{"compound": "SrYCo4C4", "space_group": "F222", "system": "-3% biaxial strain in the (001) plane, other dimensions held", "method": "DFT (PBEsol)", "N(E) within ~0.2 eV of E_F [states/eV per atom]": 0.648, "elastic strain energy [meV/atom]": 31.00, "average in-plane stress (tensile positive) [GPa]": -15.79}
{"compound": "RuCoAl2", "space_group": "I4/mmm", "system": "+2% uniaxial strain along [100]", "method": "DFT (PBEsol)", "remark": "doubtful", "N(E) within ~0.2 eV of E_F [states/eV per atom]": 0.517}
{"compound": "Mn3NiP", "space_group": "P4/mmm", "method": "DFT (PBEsol)", "remark": "not the ground state", "N(E) within ~0.2 eV of E_F [states/eV per atom]": 0.905, "spin polarization near E_F [%]": -38.16, "largest single-site spin moment (m_max) [μ_B]": 4.043}
{"compound": "tetragonal ZnAgMn6N2", "space_group": "P4/mmm", "system": "under uniaxial strain of +3% in the [110] direction", "method": "DFT-LDA", "N(E) within ~0.2 eV of E_F [states/eV per atom]": 1.012, "spin polarization near E_F [%]": -14.49, "largest single-site spin moment (m_max) [μ_B]": 2.603, "elastic strain energy [meV/atom]": 8.491, "σ (uniaxial, tension positive) [GPa]": 8.558}
{"compound": "marcasite iron ditelluride", "system": "under uniaxial strain of +1% in the [010] direction", "method": "DFT (PBEsol)", "N(E) within ~0.2 eV of E_F [states/eV per atom]": 0.115, "elastic strain energy [meV/atom]": 1.415, "σ (uniaxial, tension positive) [GPa]": 2.311}
{"compound": "tetragonal GaAuRu2", "space_group": "P4/mmm", "method": "vdW-DF-cx", "N(E) within ~0.2 eV of E_F [states/eV per atom]": 1.227, "average v_F [10⁵ m/s]": 3.263}
{"compound": "BaAl2SnO6", "space_group": "P4/mmm", "system": "at 1.5 GPa", "method": "AM05", "remark": "doubtful", "N(E) within ~0.2 eV of E_F [states/eV per atom]": 0.211}
{"compound": "W3Mn", "space_group": "R-3m", "system": "on the lattice of W3Re", "method": "r2SCAN meta-GGA", "N(E) within ~0.2 eV of E_F [states/eV per atom]": 0.806, "average v_F [10⁵ m/s]": 4.137, "spin polarization near E_F [%]": 27.23, "largest single-site spin moment (m_max) [μ_B]": 3.141}
{"compound": "orthorhombic NiPtFeMn", "space_group": "Pmmm", "system": "(010) in-plane biaxial strain of -1.5%", "method": "DFT (PBE)", "remark": "not the ground state", "N(E) within ~0.2 eV of E_F [states/eV per atom]": 1.050, "spin polarization near E_F [%]": 26.08, "largest single-site spin moment (m_max) [μ_B]": 2.618}
{"compound": "rhombohedral InCuNCl", "space_group": "R3m", "method": "optB88-vdW", "remark": "doubtful", "N(E) within ~0.2 eV of E_F [states/eV per atom]": 0.089}
{"compound": "CdZnSeTe", "space_group": "R3m", "method": "DFT (PBEsol)", "N(E) within ~0.2 eV of E_F [states/eV per atom]": 0.328, "average v_F [10⁵ m/s]": 5.407}
{"compound": "AuCuSn2", "space_group": "Pnnm", "system": "+2% uniaxial strain along [010], other dimensions held", "method": "DFT (PBE)", "N(E) within ~0.2 eV of E_F [states/eV per atom]": 0.345, "elastic strain energy [meV/atom]": 2.257, "σ (uniaxial, tension positive) [GPa]": 1.798}
{"compound": "hexagonal Co3GdB2", "space_group": "P6/mmm", "method": "DFT (PBEsol)", "N(E) within ~0.2 eV of E_F [states/eV per atom]": 0.562, "spin polarization near E_F [%]": -1.55, "largest single-site spin moment (m_max) [μ_B]": 6.785}
{"compound": "cubic WSe3 (tungsten triselenide)", "space_group": "Pm-3m", "method": "DFT-LDA", "N(E) within ~0.2 eV of E_F [states/eV per atom]": 0.684, "average v_F [10⁵ m/s]": 6.201}
{"compound": "trigonal Al2GaSrSi", "space_group": "P-3m1", "method": "r2SCAN meta-GGA", "N(E) within ~0.2 eV of E_F [states/eV per atom]": 0.293}
{"compound": "Pd3Bi2AlCl2", "space_group": "I-4m2", "system": "at 0.5 GPa", "method": "rev-vdW-DF2", "N(E) within ~0.2 eV of E_F [states/eV per atom]": 0.315}